Simulation summary

| formula | case | method | remark | result |
|---|---|---|---|---|
| W(110) (clean surface) | reaction Hf(NEtMe)4 → C12H31HfN4* + H* (by C-H scission; Hf(NEtMe)4 = tetrakis(ethylmethylamido)hafnium) at a full inhibitor layer of butanethiol (bound by BuSH → C4H9S* + ½ H2; 6.1 per nm²), 1.48 nm² periodic slab model | rev-vdW-DF2//r2SCAN+rVV10 | not checked against measurements; from a constrained structure, not a true saddle | saddle-point energy relative to the isolated reactants 6.16 eV; activation barrier relative to the adsorbed state 6.67 eV; shift of the transition-state energy by the inhibitor, inhibited less uninhibited surface, each at its best site 8.98 eV |
| a-HfO2 slab with 6.7 surface OH per nm² | reaction Hf(NEtMe)4 → HfC12H32N4(H)* (in which the surface's O-H bond parts, with what it took from the surface in brackets; Hf(NEtMe)4 = tetrakis(ethylmethylamido)hafnium), 1.19 nm² periodic slab model | optB88-vdW//r2SCAN+rVV10 | r2SCAN+rVV10 missed its lab check on barriers; crowded by its periodic images; includes a rearrangement of the surface; one patch of a glass that a learned potential made | activation barrier relative to the adsorbed state 0.50 eV |